Computed values

Calculations on rutile germanium oxide (+2% biaxial strain in the (001) plane, other dimensions held) with DFT-PBE yield a calculated smallest direct gap of 0.888 eV. Experiment gives unstrained GeO2 (rutile, P42/mnm) an optical gap of 5.35 eV (direct-allowed transition).
Calculations on ScInO₃ (space group R3c) (-1.5% biaxial strain in the (0001) plane) with DFT-PBE yield a calculated smallest direct gap of 2.805 eV.